Calculated properties

- PtAs$_2$(100) deposited on ZnFe$_2$O$_4$(100): r²SCAN+rVV10 with HSE06 band edges valence band offset E$_v$(PtAs$_2$) − E$_v$(ZnFe$_2$O$_4$) 1.56 eV
- P(010)/BeF$_2$(10$\bar{1}$1): r²SCAN+rVV10 ideal work of separation (W$_{sep}$) 0.219 J/m², minimum distance across the interface d$_{min}$ 2.81 Å, interfacial dipole -0.419 eV